| crystal | system | functional | remark | activation barrier (from an intermediate) [eV] | transition-state energy (relative to the separated reactants) [eV] | reverse barrier (from an intermediate) [eV] |
|---|---|---|---|---|---|---|
| (2×1)-reconstructed Si(100) carrying one H on every dimer atom | etch step (*Si)2(*SiH)SiF + H2O2(g) → (*Si)2SiF(OH) + *SiH(OH) (H2O2 breaking the Si-Si dimer bond), 1.18 nm² slab cell | HSE06-D3(BJ)//r2SCAN+rVV10 | r2SCAN+rVV10 missed its lab check on barriers; a higher saddle may lie on the way; a lower path may exist; a structure isn't fully relaxed; other bonds change too | 1.97 | 1.40 | 6.99 |